Computed values

crystal, case, theory, remark, initial-state ΔBE(O 1s) vs. the O mean in the defect-free film [eV], "O 1s BE shift (initial state only, same atom, defective minus pristine) [eV]"
amorphous InGaZnO4 (cooled at 270 K/ps), "O atom (bonded to 1 In, 1 Ga and 1 Zn; 2.79 Å from the defect) at interstitial H (charge -1; as H on metal; nearest metals Zn at 1.7 Å, In at 1.8 Å, Ga at 2.5 Å, Zn at 3.3 Å and Zn at 3.3 Å)", r2SCAN, "not checked against measurements; a learned potential made the glass; usually not the lowest form at this charge; without the cell's charged background, about 0.2 eV higher per unit of positive charge; with the core hole its sign may differ", -0.39, 0.06
amorphous InGaZnO_x (In/Ga/Zn molar ratio 2/1/2), "O atom (bonded to 3 In; 2.91 Å from the defect) at an O vacancy holding one H (charge -1; as H on metal; the missing O was bonded to 3 In and 1 Ga; nearest metals Ga at 1.6 Å, In at 2.2 Å, In at 2.4 Å, In at 2.5 Å and Ga at 3.4 Å)", r2SCAN, "not checked against measurements; a learned potential made the glass; the structure isn't a minimum in HSE06; it may ionize in a larger cell; metals trap two of the electrons, and in HSE06 such forms are almost never as stable as charge +1; without the cell's charged background, about 0.2 eV higher per unit of positive charge; with the core hole its sign may differ", -0.21, -0.06
amorphous InGaZnO_x (In/Ga/Zn molar ratio 10/1/1), "O atom (bonded to 3 In; 3.84 Å from the defect) at interstitial H (charge -1; as a hydroxyl; nearest metals In at 2.5 Å, In at 2.6 Å, In at 2.8 Å, In at 2.8 Å and Zn at 3.4 Å)", r2SCAN, "not checked against measurements; a learned potential made the glass; it may ionize in a larger cell; metals trap two of the electrons, and in HSE06 such forms are almost never as stable as charge +1; without the cell's charged background, about 0.2 eV higher per unit of positive charge; with the core hole its sign may differ", -0.43, -0.09
amorphous In-Ga-Zn oxide (In:Ga:Zn = 2:1:1), "O atom (bonded to 2 In, 1 Ga and 1 Zn; to 2 In and 1 Ga without the defect; 2.40 Å from the defect) at interstitial H (charge -1; as H on metal; nearest metals Ga at 1.8 Å, In at 2.0 Å, Zn at 2.5 Å, In at 3.1 Å and Ga at 3.2 Å)", r2SCAN, "not checked against measurements; a learned potential made the glass; usually not the lowest form at this charge; without the cell's charged background, about 0.2 eV higher per unit of positive charge; with the core hole its sign may differ", 0.13, 0.13
a-InGaO (In:Ga = 2:1), "O atom (bonded to 2 In and 2 Ga; to 3 In and 1 Ga without the defect; 3.49 Å from the defect) at interstitial H (charge +1; as a hydroxyl; nearest metals Ga at 2.4 Å, In at 2.4 Å, Ga at 2.6 Å, Ga at 2.6 Å and In at 2.8 Å)", r2SCAN, "not checked against measurements; a learned potential made the glass; includes a lasting rearrangement of the glass; without the cell's charged background, about 0.2 eV higher per unit of positive charge; with the core hole its sign may differ", 0.57, 0.66
amorphous InGaZnO_x (In/Ga/Zn molar ratio 3/1/1), "O atom (bonded to 3 In and 1 Zn; 3.02 Å from the defect) at an O vacancy holding two H (charge 0; as two H on metals; the missing O was bonded to 2 In and 2 Zn; nearest metals Zn at 1.9 Å, In at 2.2 Å, Zn at 2.5 Å, In at 2.5 Å and Zn at 3.0 Å)", r2SCAN, not checked against measurements; a learned potential made the glass; with the core hole its sign may differ, -0.27, -0.07
amorphous InGaZnO_x (In/Ga/Zn molar ratio 1/2/1), "O atom (bonded to 2 Ga and 1 Zn; 3.87 Å from the defect) at interstitial H (charge -1; as a hydroxyl; nearest metals In at 2.6 Å, Ga at 2.6 Å, In at 2.6 Å, Ga at 2.9 Å and Ga at 3.3 Å)", r2SCAN, "not checked against measurements; a learned potential made the glass; metals trap two of the electrons, and in HSE06 such forms are almost never as stable as charge +1; includes a lasting rearrangement of the glass; without the cell's charged background, about 0.2 eV higher per unit of positive charge; with the core hole its sign may differ", 0.39, 0.03
amorphous InGaZnO_x (In/Ga/Zn molar ratio 1/3/2), "O atom (bonded to 2 Ga and 1 Zn; 3.69 Å from the defect) at an O vacancy holding two H (charge 0; as two H on metals; the missing O was bonded to 1 Ga and 3 Zn; nearest metals Ga at 1.8 Å, Zn at 2.0 Å, Zn at 2.2 Å, Zn at 2.2 Å and Ga at 3.0 Å)", r2SCAN, not checked against measurements; a learned potential made the glass; with the core hole its sign may differ, -0.21, 0.00
amorphous InGaZnO_x (In/Ga/Zn molar ratio 3/1/2), "O atom (bonded to 2 In and 2 Zn; 2.97 Å from the defect) at interstitial H (charge -1; as a hydroxyl; nearest metals Zn at 2.3 Å, Zn at 2.5 Å, In at 2.6 Å, In at 2.6 Å and In at 2.9 Å)", r2SCAN, "not checked against measurements; a learned potential made the glass; it may ionize in a larger cell; metals trap two of the electrons, and in HSE06 such forms are almost never as stable as charge +1; without the cell's charged background, about 0.2 eV higher per unit of positive charge; with the core hole its sign may differ", -0.10, -0.07
amorphous In-Ga-Zn oxide (In:Ga:Zn = 4:1:1), "O atom (bonded to 3 In and 1 Zn; 3.47 Å from the defect) at an O vacancy (charge +2; the missing O was bonded to 3 In and 1 Zn; nearest metals In at 2.4 Å, In at 2.4 Å, In at 2.5 Å, Zn at 2.5 Å and Zn at 3.2 Å)", r2SCAN, "not checked against measurements; a learned potential made the glass; without the cell's charged background, about 0.2 eV higher per unit of positive charge; with the core hole its sign may differ", 0.08, 0.22
amorphous In-Ga-Zn oxide (In:Ga:Zn = 4:2:3), "O atom (bonded to 2 In and 1 Ga; 2.71 Å from the defect) at an O vacancy (charge +2; the missing O was bonded to 2 In, 1 Ga and 1 Zn; nearest metals Zn at 2.0 Å, In at 2.2 Å, Ga at 2.3 Å, In at 2.6 Å and Zn at 3.1 Å)", r2SCAN, "not checked against measurements; a learned potential made the glass; without the cell's charged background, about 0.2 eV higher per unit of positive charge; with the core hole its sign may differ", 0.14, 0.23
amorphous In-Ga-Zn oxide (In:Ga:Zn = 1:1:2), "O atom (bonded to 1 In and 3 Zn; to 1 Ga and 2 Zn without the defect; 2.38 Å from the defect) at interstitial H (charge -1; as a hydroxyl; nearest metals Zn at 2.4 Å, Zn at 2.5 Å, In at 2.7 Å, Zn at 2.8 Å and Zn at 3.3 Å)", r2SCAN, "not checked against measurements; a learned potential made the glass; metals trap two of the electrons, and in HSE06 such forms are almost never as stable as charge +1; includes a lasting rearrangement of the glass; without the cell's charged background, about 0.2 eV higher per unit of positive charge; with the core hole its sign may differ", -0.04, 0.07